First-principles data

SiO2-on-silicon system with (110) substrate orientation, Si atom (bonded to 4 Si at 2.34 to 2.37 Å; 3.8 Å from the defect's centre; 6.5 Å into the Si from the other interface) at a Si vacancy (charge 0; 8.6 Å into the Si from the interface) in a stack
functional: PBEsol ΔSCF on HSE06 geometries
remark: atoms' shifts narrowly missed their lab check; one small model of the interface; the frozen core made Si's shifts 12% too large in test molecules
change in the same atom's Si 2p binding energy on introducing the defect: -0.10 eV
Si 2p ΔBE, initial-state part (with defect minus without, same atom): -0.05 eV
final-state contribution to the Si 2p core-level shift relative to the same atom without the defect: -0.05 eV

Si4O5N2-on-silicon system with (001) substrate orientation, Si atom (bonded to 2 O at 1.64 to 1.65 Å and 2 Si at 2.28 to 2.32 Å; bonded to the added O; 1.2 Å into the Si from the interface) at interstitial O (charge 0; 0.5 Å into the Si from the interface) in a stack
functional: PBEsol ΔSCF on HSE06 geometries
remark: atoms' shifts narrowly missed their lab check; one small model of the interface; the frozen core made Si's shifts 12% too large in test molecules
binding-energy shift of the Si 2p photoemission line from its mean position in the defect-free Si interior: 1.26 eV
Si 2p binding energy shift due to initial-state effects, relative to the line averaged over the silicon interior before the defect is introduced: 0.57 eV
ΔBE(Si 2p), final-state term, w.r.t. mean line inside defect-free Si: 0.69 eV